First-principles data

[HSE06] MoPt2Cu in P4/mmm, (110) surface, 3.9 Å film (remark: doubtful): density of states within about 0.2 eV of the Fermi level = 0.744 states/eV per atom
[optPBE-vdW] LaRhNiSnAs(100) surface in P4/nmm, #129, 12.8 Å thick layer: density of states within about 0.2 eV of the Fermi level = 0.701 states/eV per atom
[r2SCAN+rVV10] Ti3Co5Al2 in P4/mmm, (110) surface, 6.2 Å film (remark: doubtful): net moment = 0.25 μB/atom
[r2SCAN] SrCaCoMoO6 in I-4: energy of formation = -2.53 eV/atom
[PBEsol] Pd₆Al₅(001) surface in Immm, #71, 12.9 Å thick layer: surface energy = 1.42 J/m2
[WC] LiCa₄B₃N₆ in Im3̄m, #229, neutral vacancy on the boron sublattice, supercell size: 28 atoms, reference: pure elements (remark: doubtful: it includes the strain energy of another functional's geometry): defect formation energy = 4.50 eV
[SevenNet-0 (machine-learned potential)] ScZrSe₃ in P6̄c2, #188: energy of formation = -1.48 eV/atom
[GAM] SrRh₂Ga₂(010) surface in Fddd, #70, 7.8 Å thick layer: work function = 3.75 eV